Calculated properties

NH2/NH-terminated amorphous Si3N4 (4.3 NH2/nm², 4.3 NH/nm²), reaction Ge2H6 → Ge2H5* + H* (with the H going to the surface's N, opening one of the surface's Si-N bonds), slab cell with a surface area of 1.16 nm²
functional: ωB97M-V//r²SCAN+rVV10
remark: not checked against measurements; its edge-sharing tetrahedra may be unusually reactive; one patch of a glass that a learned potential made; the slab has a lower form
E(adsorbed products) − E(separated reactants): -0.01 eV

Pca2₁ Hf0.5Zr0.5O2 with 6.25% Sc on cation sites, compensated by vacancies on 1.56% of O sites, (111) film, -2% biaxial strain, Hf15Zr15Sc2O63 SQS cell, single domain, axis 1 = long axis, axis 3 ∥ P (fluorite reference)
functional: DFT-r2SCAN
remark: not checked against measurements
second-order elastic constant C44: 87 GPa
second-order elastic constant C55: 90 GPa
second-order elastic constant C66: 126 GPa

Pca2₁ ZrO2 with 3.12% Mn on cation sites, compensated by vacancies on 1.56% of O sites, zero external stress, one special quasi-random Zr31MnO63 cell, domain-wall-free switching with interchange of the spacer and polar layers
functional: DFT-r2SCAN
remark: the same calculation in r2SCAN+rVV10 missed its lab check; real films switch at far lower fields
forward-switching intrinsic Ec, from the steepest gradient of the energy–polarization path: 8.9 MV/cm
backward intrinsic coercive field (maximum-slope estimate from the switching path): 7.3 MV/cm

tetragonal rutile SnO2, Ag dopant on a Sn site (Ag_Sn), minimum-energy configuration at every charge state
functional: DFT-HSE06
remark: the supercell may bias an open shell's anisotropy; not checked against measurements
lowest principal elastic dipole moment at charge -1 and EF = Ev (positive sign: defect expands the lattice): 3.6 eV
middle of the three eigenvalues of the elastic dipole P, charge state q = -1, Fermi level pinned at the VBM, P > 0 for expansion: 5.6 eV
largest principal elastic dipole component, q = -1, Fermi level referenced to and set at the VBM (positive sign for lattice dilation): 5.8 eV

bare Cu(111), tricarbonyl(2,3-dimethylbutadiene)ruthenium adsorbed on a full inhibitor layer of acetylacetone (enol) (bound by Hacac → C5H7O2* + ½ H2; 2.7 per nm²), 1.48 nm² cell
functional: r²SCAN+rVV10
remark: not checked against measurements; the inhibitors move aside, over an unknown barrier
ΔE_ads for the molecularly adsorbed state (negative = stable): -0.61 eV

the gas-phase reaction AlF → Al + F
functional: PBE0-D3(BJ)
remark: not checked against measurements
enthalpy change for the reaction at 298 K: 650.6 kJ/mol
ΔS_reaction (T = 298 K, P = 1 bar): 108 J/(mol K)

wurtzite GaN (P63mc), Co on Ga's site, charge 0, spin 2, about Cs symmetry, nucleus: Ga with 4 N at 1.94 to 1.95 Å, 3.18 Å from the atom with the most spin, mean of 2 alike, the higher in isotropic coupling's size of 2 such
functional: DFT-HSE06
remark: the isotropic part lacks core polarization
⁶⁹Ga principal hyperfine coupling constant (smallest in magnitude): 4.18 MHz
⁶⁹Ga A-tensor eigenvalue of intermediate magnitude: 5.17 MHz
largest-magnitude principal value of the ⁶⁹Ga hyperfine tensor: 8.75 MHz

Sn2Na5 (R-3m), r²SCAN geometry
functional: DFT-r2SCAN
ρλ along the a axis at constant λ: 31.1 ×10⁻¹⁶ Ω m²
c-axis ρ₀λ figure of merit in the constant-mean-free-path approximation: 49.2 ×10⁻¹⁶ Ω m²
ratio λ/⟨σ⟩ of mean free path to direction-averaged conductivity (constant λ): 35.4 ×10⁻¹⁶ Ω m²